Within r²SCAN+rVV10, one CO2 molecule in porous organosilicate glass (SiCOH) with a CH3:Si ratio of 2:3 (Si27C18O45H54 model) (at the saddle point of the hop through one cell's limiting aperture, centered 2.25 Å from the closest atom of the undeformed glass, nearest contact O–H 2.63 Å) (remark: the glass is a bond-switching model; the gas only turns or shifts at the saddle; the top is approximate, as no saddle converged) is found to have a Bader charge q_mol of the molecule of -0.02 e, a bond length (maximum over the molecule's bonds) of 1.169 angstrom, a maximum host-atom displacement of 0.81 angstrom and an energy cost of deforming the glass of 0.04 eV.
One CO2 molecule in vitreous SiO2 (transition state at a single cell's bottleneck: centre to nearest atom of the empty glass 2.2 Å, ring composition 9 Si and 9 O, shortest guest–glass separation C···O 2.49 Å) was studied in r²SCAN+rVV10 (remark: a learned potential made the glass), where its Bader charge q_mol of the molecule equals -0.03 e, its bond length (maximum over the molecule's bonds) equals 1.169 angstrom, its maximum host-atom displacement equals 0.36 angstrom and its energy cost of deforming the glass equals 0.36 eV.
Within r²SCAN+rVV10, one triplet O2 molecule in hydrogenated a-SiCN containing 39 atom % H (Si36N22C28H54 supercell) (transition state of the bottleneck hop in one glass model, through a ring of 12 Si, 5 C and 7 N, centred 1.47 Å from the closest atom of the undistorted host, tightest contact 2.00 Å from guest O to host H) (remark: the glass is a bond-switching model; the search can miss sites where the gas takes an electron or reacts) is found to have a Bader charge q_mol of the molecule of -0.08 e, an integrated spin density on the molecule divided by the free-molecule value of 0.96, a molecular bond length of 1.227 angstrom, a maximum host-atom displacement of 1.03 angstrom and an energy cost of deforming the glass of 0.55 eV.
One NH3 molecule in hydrogenated amorphous silicon, with 10% H (modelled as H12Si108) (at one cell's bottleneck, in a ring of 17 Si atoms, centred 0.81 Å from the nearest atom of the undisturbed glass, closest contact H to H 1.64 Å, at the transition state) was studied in r²SCAN+rVV10 (remark: a learned potential made the glass; for the intact gas, which may also react with the glass), where its Bader charge q_mol of the molecule equals -0.04 e, its bond length (maximum over the molecule's bonds) equals 1.030 angstrom, its maximum host-atom displacement equals 1.62 angstrom and its energy cost of deforming the glass equals 1.63 eV.
One H2O molecule in methyl-terminated OSG (SiCOH) with Me/Si = 1.0 (Si22C22O33H66 cell) (at the saddle point of the hop through one cell's limiting aperture, centered 1.71 Å from the closest atom of the undeformed glass, nearest contact H–O 1.87 Å) was studied in r²SCAN+rVV10 (remark: the glass is a bond-switching model; a lower path may be missing), where its Bader charge q_mol of the molecule equals -0.03 e, its bond length (maximum over the molecule's bonds) equals 0.971 angstrom, its maximum host-atom displacement equals 1.02 angstrom and its energy cost of deforming the glass equals 0.26 eV.
Within r²SCAN+rVV10, one HF molecule in organosilicate glass (SiCOH) with 25% of its bridges as Si-CH2-Si (Si32C16O48H32 model) (most favorable site in one cell, center to nearest glass atom 2.26 Å before insertion, shortest contact after insertion 1.65 Å for H–O, no thermal motion) (remark: the glass is a bond-switching model) is found to have a Bader charge q_mol of the molecule of -0.04 e, a molecular bond length of 0.958 angstrom, a maximum host-atom displacement of 0.25 angstrom and an energy cost of deforming the glass of 0.06 eV.
One triplet O2 molecule in vitreous Si4O5N2 (at one cell's bottleneck, in a ring of 8 Si, 3 N and 5 O atoms, centred 1.96 Å from the nearest atom of the undisturbed glass, closest contact O to O 2.42 Å, at the transition state) was studied in r²SCAN+rVV10 (remark: a learned potential made the glass; the search can miss sites where the gas takes an electron or reacts), where its Bader charge q_mol of the molecule equals -0.06 e, its integrated spin density on the molecule divided by the free-molecule value equals 0.98, its molecular bond length equals 1.224 angstrom, its maximum host-atom displacement equals 0.55 angstrom and its energy cost of deforming the glass equals 0.38 eV.
Within r²SCAN+rVV10, one HCl molecule in amorphous SiC:H with a hydrogen content of 42 at.% (simulation cell Si40C44H60) (most favorable site in one cell, center to nearest glass atom 2.25 Å before insertion, shortest contact after insertion 1.79 Å for H–C, no thermal motion) (remark: the glass is a bond-switching model; for the intact gas, which may also react with the glass) is found to have a Bader charge q_mol of the molecule of -0.09 e, a molecular bond length of 1.356 angstrom, a maximum host-atom displacement of 0.22 angstrom and an energy cost of deforming the glass of 0.13 eV.
One triplet O2 molecule in amorphous SiO2 with one OH group to six Si (modelled as Si36O75H6) (at one cell's bottleneck, centred 2.37 Å from the nearest atom of the undisturbed glass, closest contact O to O 2.64 Å, at the transition state) was studied in r²SCAN+rVV10 (remark: the glass is a bond-switching model; the search can miss sites where the gas takes an electron or reacts), where its Bader charge q_mol of the molecule equals -0.03 e, its integrated spin density on the molecule divided by the free-molecule value equals 0.99, its molecular bond length equals 1.226 angstrom, its maximum host-atom displacement equals 0.22 angstrom and its energy cost of deforming the glass equals 0.09 eV.